| crystal | space group | system | theory | remark | result |
|---|---|---|---|---|---|
| ZrSiO4 | I41/amd | interstitial Sb, in the lowest form on its migration path | PBEsol | not checked against measurements | lowest principal value of the elastic dipole (positive if it expands the crystal) (charge +3, Fermi level at the valence band top) 21.5 eV; middle principal value of the elastic dipole (positive if it expands the crystal) (charge +3, Fermi level at the valence band top) 31.5 eV; highest principal value of the elastic dipole (positive if it expands the crystal) (charge +3, Fermi level at the valence band top) 39.3 eV |
| diamond-cubic Ge | Fd3̄m | Bi_Ge–C_Ge pair, lowest formation energy configuration for each q | r2SCAN | - | lowest principal value of the elastic dipole (positive if it expands the crystal) (charge -1, Fermi level at the valence band top) -5.6 eV; middle principal value of the elastic dipole (positive if it expands the crystal) (charge -1, Fermi level at the valence band top) -5.6 eV; highest principal value of the elastic dipole (positive if it expands the crystal) (charge -1, Fermi level at the valence band top) 8.2 eV |
| wurtzite AlN | P6₃mc | S_N–Sc_Al pair, lowest formation energy configuration for each q | DD-r2SCAN | not checked against measurements | lowest principal value of the elastic dipole (positive if it expands the crystal) (charge 0) 23.1 eV; middle principal value of the elastic dipole (positive if it expands the crystal) (charge 0) 28.6 eV; highest principal value of the elastic dipole (positive if it expands the crystal) (charge 0) 31.7 eV |
| θ-TaN | P-6m2 | Pd on Ta's site next to a vacancy of Ta, in the lowest form on its migration path | r2SCAN | a rival form or path lies close; not checked against measurements | lowest principal value of the elastic dipole (positive if it expands the crystal) -22.2 eV; middle principal value of the elastic dipole (positive if it expands the crystal) 1.8 eV; highest principal value of the elastic dipole (positive if it expands the crystal) 2.0 eV |
| polar orthorhombic HfO₂ | Pca2₁ | La_Hf–Y_Hf pair, lowest formation energy configuration for each q | DD-r2SCAN | not checked against measurements | lowest principal value of the elastic dipole (positive if it expands the crystal) (charge 0) 23.4 eV; middle principal value of the elastic dipole (positive if it expands the crystal) (charge 0) 28.2 eV; highest principal value of the elastic dipole (positive if it expands the crystal) (charge 0) 36.6 eV |
| BN | F4̄3m | Si_B–V_B pair, lowest formation energy configuration for each q | DD-r2SCAN | not checked against measurements | lowest principal value of the elastic dipole (positive if it expands the crystal) (charge 0) 15.6 eV; middle principal value of the elastic dipole (positive if it expands the crystal) (charge 0) 18.2 eV; highest principal value of the elastic dipole (positive if it expands the crystal) (charge 0) 25.4 eV |
| hexagonal GaN | - | Fe_Ga–Sn_Ga pair, lowest formation energy configuration for each q | r2SCAN | not checked against measurements | lowest principal value of the elastic dipole (positive if it expands the crystal) (charge 0) 10.7 eV; middle principal value of the elastic dipole (positive if it expands the crystal) (charge 0) 11.8 eV; highest principal value of the elastic dipole (positive if it expands the crystal) (charge 0) 12.5 eV |
| cubic In₂O₃ | - | Ga_In–N_O pair, lowest formation energy configuration for each q | HSE06 | the supercell may bias an open shell's anisotropy; not checked against measurements | lowest principal value of the elastic dipole (positive if it expands the crystal) (charge 0) -8.1 eV; middle principal value of the elastic dipole (positive if it expands the crystal) (charge 0) -6.7 eV; highest principal value of the elastic dipole (positive if it expands the crystal) (charge 0) -3.6 eV |